compound & space group & method & photon energy at which the direct absorption coefficient reaches 1 μm⁻¹ [eV] & calculated excess of the optical onset over the energy gap [eV] & photon energy at which the direct absorption coefficient reaches 10 μm⁻¹ [eV] & coefficient of direct absorption for 589 nm light [per μm] & photovoltaic efficiency limit of a 0.5 μm film from direct optical transitions [%] \\
\hline
ordered Cs1.5Rb0.5CrO4 & P-3m1, no. 164 & r²SCAN shifted to the HSE06 gap & 4.61 & 0.05 & 4.70 & 0.00 & 0.0 \\